{"formula": "amorphous mixed oxide of indium, gallium and zinc in the atomic proportions 3:1:1", "case": "Zn atom (bonded to 5 O; 3.90 Å from the defect) at an O vacancy with one H 3.6 Å away (charge -1; as H on metal; the missing O was bonded to 2 In and 1 Zn; the metals nearest to the vacant site are In at 1.6 Å, In at 2.1 Å, In at 2.2 Å, Zn at 2.6 Å and Zn at 3.1 Å)", "xc": "HSE06 on r²SCAN geometries", "remark": "such values missed their lab check; a learned potential made the glass; it may ionize in a larger cell; metals trap two of the electrons, and in HSE06 such forms are almost never as stable as charge +1", "⁶⁷Zn NQCC (C_Q) [MHz]": 24.5}
{"formula": "amorphous gallium zinc oxide with an atomic Ga:Zn ratio of 1:1", "case": "Zn atom (neighbours O at 1.94, 1.97 and 2.03 Å; H at 1.72 Å; nearest metal Ga at 2.76 Å; 1.72 Å from the defect) at an O vacancy holding one H (charge +1; as H on metal; the missing O was bonded to 1 Ga and 3 Zn; nearest metals Zn at 1.9 Å, Zn at 1.9 Å, Ga at 2.0 Å, Zn at 2.4 Å and Zn at 3.7 Å)", "xc": "LAK on r²SCAN geometries", "remark": "such values missed their lab check; a learned potential made the glass", "⁶⁷Zn NQCC (C_Q) [MHz]": 25.6, "asymmetry parameter η of the electric field gradient tensor": 0.49}